Calculated properties

Compound	Space group	System	Functional	Remark	ΔE_sub [eV]
CuAu-ordered InCuS2	-	tungsten dopant on an indium site, 1 in 8	BLYP	doubtful: it includes the strain energy of another functional's geometry	1.87
γ-AlTi	P4/mmm	barium dopant on a titanium site, 1 in 16	DFT (r2SCAN)	-	4.39
cubic ZrCu4Al intermetallic	F-43m	silicon dopant on an aluminum site, 1 in 4	DFT-LDA	doubtful: it includes the strain energy of another functional's geometry	0.98
trigonal titanium manganese telluride TiMnTe4	P-3m1	antimony dopant on a tellurium site (next to 3 Ti), 1 in 16	PET-OMat-S (machine-learned potential)	doubtful: it includes the strain energy of another functional's geometry	1.08
HfZr4Zn5	P4/mmm	Ti substituting for Hf, 1 in 4	DFT (PBEsol)	-	0.08
6H-RuBaO3	P63/mmc	lutetium dopant on a barium site (site 2 of 2), 1 in 6	BEEF-vdW	doubtful: it includes the strain energy of another functional's geometry	-0.15
stannite-type SnZnCu2Se4	-	zirconium dopant on a tin site, 1 in 5	vdW-DF	doubtful: it includes the strain energy of another functional's geometry	-2.43
trigonal Ca2PdAu3In2 intermetallic	P3m1	strontium dopant on a calcium site (14-fold site), 1 in 8	PET-MAD-S 1.6 (machine-learned potential)	-	0.18